Simulation summary

crystal, symmetry, method, remark, result
trigonal Sr9Sn3O2, No. 164, MACE-MPA-0 (machine-learned potential), -, elastic constant C44 24.85 GPa; Poisson's ratio (Hill average) 0.202
Cu8Al, I4/mmm, EAM (force field), -, elastic constant C44 83.24 GPa; Poisson's ratio (Hill average) 0.342; longitudinal speed of sound in a polycrystal 5.070 km/s; transverse speed of sound in a polycrystal 2.485 km/s; elastic Debye temperature 363.3 K
tetragonal Ti2NbRu3, No. 123, SevenNet-l3i5 (machine-learned potential), -, elastic constant C44 24.67 GPa; Poisson's ratio (Hill average) 0.425; longitudinal speed of sound in a polycrystal 5.686 km/s; transverse speed of sound in a polycrystal 2.049 km/s; elastic Debye temperature 280.1 K
hexagonal HfCrAs, No. 189, MACE-MPA-0 (machine-learned potential), doubtful: it relaxed to a cell whose proportions differ from the given one's by over 8%, elastic constant C44 89.45 GPa; highest zone-centre vibration of the computed cell 270.4 cm⁻¹; Poisson's ratio (Hill average) 0.303; longitudinal speed of sound in a polycrystal 4.885 km/s; transverse speed of sound in a polycrystal 2.594 km/s; elastic Debye temperature 344.3 K
trigonal YTlGeBr6, No. 149, PET-OMat-S (machine-learned potential), -, elastic constant C44 4.95 GPa; Poisson's ratio (Hill average) 0.330; longitudinal speed of sound in a polycrystal 2.201 km/s; transverse speed of sound in a polycrystal 1.109 km/s; elastic Debye temperature 110.3 K
rhombohedral Be6NiZn, No. 166, PET-OMat-S (machine-learned potential), -, elastic constant C44 61.52 GPa; Poisson's ratio (Hill average) 0.303; longitudinal speed of sound in a polycrystal 7.103 km/s; transverse speed of sound in a polycrystal 3.773 km/s; elastic Debye temperature 604.7 K
Bi6MoO12, R-3, PET-MAD-S 1.6 (machine-learned potential), -, elastic constant C44 25.87 GPa; Poisson's ratio (Hill average) 0.323
hexagonal Hf3Rh2NiGa3, No. 189, PET-OMat-S (machine-learned potential), -, elastic constant C44 92.42 GPa; Poisson's ratio (Hill average) 0.311; longitudinal speed of sound in a polycrystal 4.512 km/s; transverse speed of sound in a polycrystal 2.364 km/s; elastic Debye temperature 309.8 K
Sr2Ir3Rh, R-3m, PET-MAD-S 1.6 (machine-learned potential), -, elastic constant C44 50.25 GPa; Poisson's ratio (Hill average) 0.348; longitudinal speed of sound in a polycrystal 4.050 km/s; transverse speed of sound in a polycrystal 1.953 km/s; elastic Debye temperature 244.8 K
Sc2Zn2Sn, P4/mbm, DFT-PBEsol, -, elastic constant C44 66.18 GPa; Poisson's ratio (Hill average) 0.233; longitudinal speed of sound in a polycrystal 5.162 km/s; transverse speed of sound in a polycrystal 3.047 km/s; elastic Debye temperature 376.8 K
Ti3IrRh2, P4/mmm, MACE-MPA-0 (machine-learned potential), -, elastic constant C44 51.58 GPa; Poisson's ratio (Hill average) 0.371; longitudinal speed of sound in a polycrystal 5.166 km/s; transverse speed of sound in a polycrystal 2.337 km/s; elastic Debye temperature 318.7 K
Na2InGaSe4, I-4, PET-OMat-S (machine-learned potential), -, elastic constant C44 14.87 GPa; Poisson's ratio (Hill average) 0.345; longitudinal speed of sound in a polycrystal 3.219 km/s; transverse speed of sound in a polycrystal 1.564 km/s; elastic Debye temperature 168.9 K